{"compound": "wurtzite AlN", "space_group": "P63mc", "system": "Sr on Al's site, charge +2, spin 3/2, about Cs symmetry", "method": "DD-PBE0 on HSE06 geometries", "remark": "the ground state is unsure", "total spin population on the Al atoms [electrons]": -0.01, "total spin population on the N atoms [electrons]": 2.86, "total spin population on the Sr atoms [electrons]": 0.15}
{"compound": "α-Al2O3", "space_group": "R-3c", "system": "Y on Al's site next to Zr on Al's site, charge 0, spin 1/2, about C3 symmetry", "method": "HSE06 hybrid DFT", "total spin population on the Al atoms [electrons]": 0.02, "total spin population on the O atoms [electrons]": 0.27, "total spin population on the Y atoms [electrons]": 0.10, "total spin population on the Zr atoms [electrons]": 0.60}